First-principles data

the ZrTiGe$_{2}$Si$_{2}$ (100) surface (No. 5) (d$_{slab}$ = 4.4 Å) was studied in PBEsol, where its surface energy equals 1.49 J/m2.
the CsCl-type NiAl (110) surface (d$_{slab}$ = 8.1 Å) was studied in PBEsol, where its surface energy equals 1.81 J/m2.
the Ag$_{2}$PdO$_{2}$ (010) surface (No. 71) (d$_{slab}$ = 4.6 Å) was studied in PBE, where its surface energy equals 0.72 J/m2.
Within PBE, the Al$_{2}$Cu (001) surface (No. 71) (d$_{slab}$ = 4.1 Å) (remark: doubtful: it includes the strain energy of another functional's geometry) is found to have a surface energy of 1.00 J/m2.
the fcc Ni (111) surface (d$_{slab}$ = 9.9 Å) was studied in MEAM (force field), where its surface energy equals 1.60 J/m2. As measured, Ni (Fm-3m) has a mean surface energy of 2.28 J/m² (crystal-vapor).
Within PET-OMat-S (machine-learned potential), the PdAu$_{4}$ (001) surface (No. 12) (d$_{slab}$ = 18.0 Å) is found to have a surface energy of 0.87 J/m2.
The (0001) surface of ilmenite NiTiO3 (R-3) (9.2 Å film) was studied in PBEsol+U (remark: doubtful: it includes the strain energy of another functional's geometry), where its surface energy equals 1.50 J/m2.
the CoPtNiAl$_{3}$ (110) surface (No. 12) (d$_{slab}$ = 4.9 Å) was studied in MACE-MPA-0 (machine-learned potential), where its surface energy equals 1.59 J/m2.
the trigonal Te (0001) surface (d$_{slab}$ = 11.9 Å) was studied in WC, where its surface energy equals 0.33 J/m2.
Within PET-MAD-S 1.6 (machine-learned potential), the (100) surface of HfZrSiGe (Pmn21) (7.6 Å film) is found to have a surface energy of 1.79 J/m2.
Within LDA, the ScAlO$_{3}$ (11$\bar{2}$0) surface (No. 148) (d$_{slab}$ = 5.0 Å) is found to have a surface energy of 1.74 J/m2.
The (0001) surface of Hf3Sb (P63/mmc) (10.3 Å film) was studied in r2SCAN (remark: doubtful: it includes the strain energy of another functional's geometry), where its surface energy equals 1.22 J/m2.
The (100) surface of NbSiAs (P4/nmm) (5.2 Å film) was studied in PBE (remark: doubtful: it includes the strain energy of another functional's geometry), where its surface energy equals 1.91 J/m2.
The (100) surface of In2GaAs3 (I-4m2) (8.4 Å film) was studied in PBE+D3(BJ) (remark: doubtful: it includes the strain energy of another functional's geometry), where its surface energy equals 0.68 J/m2.
the Cr$_{3}$GeN (100) surface (No. 113) (d$_{slab}$ = 5.3 Å) was studied in PET-MAD-S 1.6 (machine-learned potential), where its surface energy equals 2.09 J/m2.
Within MACE-MPA-0 (machine-learned potential), the FeSbAs (100) surface (No. 31) (d$_{slab}$ = 4.5 Å) is found to have a surface energy of 1.04 J/m2.
Within PBE+D3, the α-cristobalite GeO$_{2}$ (001) surface (No. 92) (d$_{slab}$ = 5.4 Å) is found to have a surface energy of 1.51 J/m2.
Within PBEsol, the WC-type NbN (11$\bar{2}$0) surface (No. 187) (d$_{slab}$ = 10.4 Å) (remark: doubtful: it includes the strain energy of another functional's geometry) is found to have a surface energy of 3.19 J/m2.
the MoPt$_{2}$ (001) surface (No. 71) (d$_{slab}$ = 4.1 Å) was studied in r2SCAN+rVV10 (remark: doubtful: it includes the strain energy of another functional's geometry), where its surface energy equals 2.93 J/m2.
the ZrWTi$_{2}$C$_{4}$ (11$\bar{2}$0) surface (No. 166) (d$_{slab}$ = 7.8 Å) was studied in PET-OMat-S (machine-learned potential), where its surface energy equals 2.88 J/m2.
The (311) surface of AuGe2 (Fm-3m) (5.6 Å film) was studied in LDA, where its surface energy equals 0.89 J/m2.
Within LDA, the rhombohedral Al$_{4}$C$_{3}$ (11$\bar{2}$0) surface (No. 166) (d$_{slab}$ = 6.6 Å) is found to have a surface energy of 2.06 J/m2.
Within SevenNet-0+D3(BJ) (machine-learned potential), the ferroelectric LiTaO$_{3}$ (11$\bar{2}$0) surface (d$_{slab}$ = 7.7 Å) is found to have a surface energy of 1.56 J/m2.
the ZrGa$_{3}$ (100) surface (No. 139) (d$_{slab}$ = 9.7 Å) was studied in LDA (remark: doubtful: it includes the strain energy of another functional's geometry), where its surface energy equals 1.82 J/m2.
Within PBEsol, the ZrTa$_{2}$C$_{3}$ (10$\bar{1}$0) surface (No. 164) (d$_{slab}$ = 5.5 Å) is found to have a surface energy of 4.02 J/m2.
Within PBE, the InGaZnO$_{4}$ (11$\bar{2}$0) surface (No. 160) (d$_{slab}$ = 8.4 Å) is found to have a surface energy of 0.97 J/m2.
the Cd$_{2}$MgSe$_{3}$ (100) surface (No. 119) (d$_{slab}$ = 6.4 Å) was studied in LDA (remark: doubtful: it includes the strain energy of another functional's geometry), where its surface energy equals 0.50 J/m2.
Within WC, the Al (10$\bar{1}$1) surface (No. 166) (d$_{slab}$ = 17.5 Å) (remark: doubtful: it includes the strain energy of another functional's geometry) is found to have a surface energy of 0.74 J/m2. Experiment gives Al (fcc, Fm-3m) a mean surface energy of 1.1 J/m².
the NiAs-type NiS (10$\bar{1}$0) surface (d$_{slab}$ = 9.0 Å) was studied in LDA, where its surface energy equals 0.93 J/m2.
Within r2SCAN, the WNi (110) surface (No. 123) (d$_{slab}$ = 3.7 Å) is found to have a surface energy of 2.81 J/m2.
the Au$_{2}$Cu$_{2}$InSn (100) surface (No. 107) (d$_{slab}$ = 6.0 Å) was studied in PET-MAD-S 1.6 (machine-learned potential), where its surface energy equals 0.90 J/m2.
the IrPtSi$_{2}$ (100) surface (No. 31) (d$_{slab}$ = 5.3 Å) was studied in r2SCAN, where its surface energy equals 2.01 J/m2.